## ordered W0.5Mo0.5Te2 in Pmn21, two-dimensional crystal, 2 layers thick
r2SCAN meta-GGA results
vacuum work function: 4.56 eV

## CoNiCu in P3m1, Fe substituting for Co, 11.1% Fe
DFT (PBE) results
a-axis lattice constant: 2.506 Å
c: 6.220 Å
average bond length at the dopant site (12 nearest neighbors): 2.519 Å
lattice volume change on a per-atom basis: 0.398 %